First-principles data

r²SCAN gives the chlorine-zirconium pair (Cl(O)–Zr(Al)) in alpha-alumina (R-3c, #167) (most stable configuration of each charge state) (remark: the spin is unsure; the supercell may bias an open shell's anisotropy; not checked against measurements) a biaxial strain coefficient of the formation energy, (001) plane, tensile strain positive, charge state q = 0 of -672 meV/%, a strain sensitivity of the defect formation energy under [100] uniaxial tensile stress, signed minimum over orientations (q = 0) of -256 meV/% and a strain sensitivity of the defect formation energy under [100] uniaxial tensile stress, signed maximum over orientations (q = 0) of -213 meV/%.
HSE06 predicts that the tungsten-yttrium pair (W(Hf)–Y(Hf)) in baddeleyite-type hafnium oxide (most stable configuration of each charge state) (remark: the supercell may bias an open shell's anisotropy; not checked against measurements) has a biaxial strain coefficient of the formation energy, (001) plane, tensile strain positive, charge state q = 0 of -29 meV/% and a strain coefficient of the formation energy for uniaxial stress along [100], tension positive, charge state q = 0 of -14 meV/%.